First-principles data

formula & case & functional & remark & sum of Hf atomic spin populations [electrons] & sum of O atomic spin populations [electrons] & sum of Ti atomic spin populations [electrons] \\
\hline
ferroelectric orthorhombic HfO₂ & Ti_Hf-v_O pair, charge state -1, total spin 1/2, O site with CN = 4 (avg. O–Hf 2.18 Å), point group ≈ C1 & PBEsol on HSE06 geometries & the electron may be partly the host's own & 0.10 & 0.13 & 0.77 \\